Bi2 Ru3 Ti2 (R3m, No. 160)
functional: PBEsol
E_form: -0.22 eV/atom